{"compound": "Ru-for-Ni substitution at the (110) twin interface in MnP-type NiSi", "system": "on a Ni site at a distance of 2.7 Å from the grain boundary plane, 1 solute atom per 0.68 nm² of boundary", "method": "r2SCAN", "remark": "not checked against measurements", "segregation energy E_seg (zero: solute substituting in bulk NiSi, negative: bound) [eV]": 0.00}